First-principles data

Compound & Symmetry & Method & Result \\
\hline
Sc3Se2S2 & C2/m & DFT-r2SCAN & unscreened intraband plasma energy 3.08 eV; lowest of the three principal unscreened plasma energies 2.79 eV; lowest volume plasmon energy E_p 1.33 eV; width of the transparency window above the plasmon 0.00 eV; solar absorptivity of the opaque material 70 %; fraction of daylight transmitted by a 10-nm-thick film 82 % \\
LaZrIr2Al & I-4m2 & DFT-r2SCAN & unscreened intraband plasma energy 3.57 eV; lowest of the three principal unscreened plasma energies 2.88 eV; lowest volume plasmon energy E_p 14.12 eV; solar absorptivity of the opaque material 45 %; fraction of daylight transmitted by a 10-nm-thick film 23 %; width of the hyperbolic frequency range 0.00 eV \\
Pd₆MgCa₅ & Immm, #71 & DFT-r2SCAN & unscreened intraband plasma energy 4.69 eV; lowest of the three principal unscreened plasma energies 4.62 eV; lowest volume plasmon energy E_p 9.70 eV; plasmonic quality factor −ε_1/ε_2 at 633 nm 1.5; solar absorptivity of the opaque material 30 %; fraction of daylight transmitted by a 10-nm-thick film 51 % \\
Ta4AlC2P & P-6m2 & DFT-r2SCAN & unscreened intraband plasma energy 4.75 eV; lowest of the three principal unscreened plasma energies 3.08 eV; lowest volume plasmon energy E_p 21.96 eV; solar absorptivity of the opaque material 45 %; fraction of daylight transmitted by a 10-nm-thick film 24 %; width of the hyperbolic frequency range 0.00 eV \\
Ag₂SrP₂ & I4/mmm, #139 & DFT-r2SCAN & unscreened intraband plasma energy 2.61 eV; lowest of the three principal unscreened plasma energies 2.20 eV; lowest volume plasmon energy E_p 13.93 eV; solar absorptivity of the opaque material 62 %; fraction of daylight transmitted by a 10-nm-thick film 38 %; width of the hyperbolic frequency range 0.00 eV \\
PdRh₂Ti & P4/mmm, #123 & DFT-r2SCAN & unscreened intraband plasma energy 5.43 eV; lowest of the three principal unscreened plasma energies 5.17 eV; lowest volume plasmon energy E_p 9.47 eV; solar absorptivity of the opaque material 35 %; fraction of daylight transmitted by a 10-nm-thick film 8 %; width of the hyperbolic frequency range 0.00 eV \\
RuNiBa₂O₆ & Fm-3m, #225 & r2SCAN+U & unscreened intraband plasma energy 1.27 eV; lowest volume plasmon energy E_p 0.62 eV; width of the transparency window above the plasmon 0.45 eV; solar absorptivity of the opaque material 73 %; fraction of daylight transmitted by a 10-nm-thick film 46 %; interband ε_2 averaged over 800–2500 nm 0.92 \\
Ni₃Mn₂Si & P6₃/mmc, #194 & DFT-r2SCAN & unscreened intraband plasma energy 2.60 eV; lowest of the three principal unscreened plasma energies 2.50 eV; lowest volume plasmon energy E_p 18.39 eV; plasmonic quality factor −ε_1/ε_2 at 633 nm 0.34; solar absorptivity of the opaque material 39 %; fraction of daylight transmitted by a 10-nm-thick film 23 % \\
Pd₄YAs₂ & P4₂/mnm, #136 & DFT-r2SCAN & unscreened intraband plasma energy 3.71 eV; lowest of the three principal unscreened plasma energies 3.02 eV; lowest volume plasmon energy E_p 15.36 eV; plasmonic quality factor −ε_1/ε_2 at 633 nm 0.38; solar absorptivity of the opaque material 40 %; fraction of daylight transmitted by a 10-nm-thick film 35 % \\
IrPd2Sn4 & R-3m & DFT-r2SCAN & unscreened intraband plasma energy 6.04 eV; lowest of the three principal unscreened plasma energies 4.30 eV; lowest volume plasmon energy E_p 14.52 eV; solar absorptivity of the opaque material 38 %; fraction of daylight transmitted by a 10-nm-thick film 21 %; width of the hyperbolic frequency range 0.00 eV \\
AuTiSc₂N & P4/mmm, #123 & DFT-r2SCAN & unscreened intraband plasma energy 2.87 eV; lowest of the three principal unscreened plasma energies 2.48 eV; lowest volume plasmon energy E_p 13.43 eV; solar absorptivity of the opaque material 51 %; fraction of daylight transmitted by a 10-nm-thick film 25 %; width of the hyperbolic frequency range 0.00 eV \\
Ir₂TiHfSr & I-4m2, #119 & DFT-r2SCAN & unscreened intraband plasma energy 2.81 eV; lowest of the three principal unscreened plasma energies 2.65 eV; lowest volume plasmon energy E_p 9.55 eV; solar absorptivity of the opaque material 51 %; fraction of daylight transmitted by a 10-nm-thick film 28 %; width of the hyperbolic frequency range 0.00 eV \\
Al₂MnMo & P4mm, #99 & DFT-r2SCAN & unscreened intraband plasma energy 2.55 eV; lowest of the three principal unscreened plasma energies 1.78 eV; lowest volume plasmon energy E_p 19.91 eV; solar absorptivity of the opaque material 45 %; fraction of daylight transmitted by a 10-nm-thick film 13 %; width of the hyperbolic frequency range 0.12 eV \\
Ca2Zn3Ga4Sn & P-4m2 & DFT-r2SCAN & unscreened intraband plasma energy 5.08 eV; lowest of the three principal unscreened plasma energies 2.21 eV; lowest volume plasmon energy E_p 13.08 eV; solar absorptivity of the opaque material 38 %; fraction of daylight transmitted by a 10-nm-thick film 15 %; width of the hyperbolic frequency range 0.25 eV \\
ZnPtLa & P-6m2, #187 & DFT-r2SCAN & unscreened intraband plasma energy 4.64 eV; lowest of the three principal unscreened plasma energies 4.13 eV; lowest volume plasmon energy E_p 11.91 eV; plasmonic quality factor −ε_1/ε_2 at 633 nm 0.90; solar absorptivity of the opaque material 37 %; fraction of daylight transmitted by a 10-nm-thick film 42 % \\
Ga₄Cu₃PtLa₂ & P-4m2, #115 & DFT-r2SCAN & unscreened intraband plasma energy 4.38 eV; lowest of the three principal unscreened plasma energies 3.28 eV; lowest volume plasmon energy E_p 13.40 eV; plasmonic quality factor −ε_1/ε_2 at 633 nm 0.46; solar absorptivity of the opaque material 36 %; fraction of daylight transmitted by a 10-nm-thick film 32 % \\